1. GeP, isolated sheet, ε_biax = -2.4% in plane: PW91 (remark: doubtful) hole mass (harmonic mean over directions) 0.331 m_e
2. PbTi2SnO6 (P4/mmm): PBE+U hole mass (harmonic mean over directions) 0.401 m_e
3. Zn3WN4 (P21): PBE hole mass (harmonic mean over directions) 0.953 m_e
4. ordered In0.75Sc0.25N (Pc): r2SCAN (remark: doubtful) hole mass (harmonic mean over directions) 0.508 m_e
5. tetragonal SrBi2Ta2O9, at 2 GPa: AM05 hole mass (harmonic mean over directions) 1.520 m_e
6. Al3As2Sb (Pm): PBE+D3(BJ) hole mass (harmonic mean over directions) 0.215 m_e
7. Li6PAs (P-6m2), +3% biaxial strain in the (10-10) plane: AM05 hole mass (harmonic mean over directions) 0.461 m_e, energy relative to the unstrained cell 7.686 meV/atom, mean in-plane stress, positive in tension 2.461 GPa
8. Sr3ZrHfTiO9 (Amm2), biaxial ε_∥ = +1.5%, (100) plane: LDA hole mass (harmonic mean over directions) 1.374 m_e, energy relative to the unstrained cell 6.287 meV/atom, mean in-plane stress, positive in tension 5.255 GPa